First-principles data

## trigonal MnSb2Ti (space group P-3m1)
SCAN results
calculated electronic band gap: 0.00 eV

## ZrV2WN2 (space group I-4m2)
DFT-HSE06 results
calculated electronic band gap: 0.00 eV

## tetragonal SrLaGaO4 (strontium lanthanum gallate) (space group I4mm)
GW (G0W0@r2SCAN) results
calculated electronic band gap: 5.10 eV

## monoclinic Al3AsGaP3 (space group Pm)
EV93 results
calculated electronic band gap: 1.84 eV

## tetradymite-type Bi2SeTe2 (space group R-3m)
rVV10 results
remark: doubtful: the gap is so narrow that the bands may be crossed or inverted
calculated electronic band gap: 0.07 eV
experiment: band gap 0.3 eV

## Sr5PbSe6 (space group P-31m), on the lattice of Sr5PbTe6
GAM results
calculated electronic band gap: 2.04 eV

## hexagonal Co3Si (space group P6_3/mmc), under uniaxial strain of +3% in the [1-100] direction
DFT-r2SCAN results
calculated electronic band gap: 0.00 eV
experiment: unstrained Co3Si (phase not stated): band gap 0 eV (metallic, no gap)

## rhombohedral Li7O6Sb (space group R3)
rVV10 results
calculated electronic band gap: 3.83 eV

## monoclinic Hf3S2SeTaTe5 (space group Pm), (010) plane strained biaxially by -1.5%
HSE06+D3(BJ) results
calculated electronic band gap: 0.00 eV

## hexagonal Ir2Mo (space group P6/mmm)
DFT-HSE06 results
calculated electronic band gap: 0.00 eV

## BaSr3Zr4O12 (space group P-42m)
DFT-HSE06 results
calculated electronic band gap: 5.08 eV

## rhombohedral Ge11Si2Sn (space group R3m)
GFN1-xTB (tight binding) results
calculated electronic band gap: 0.00 eV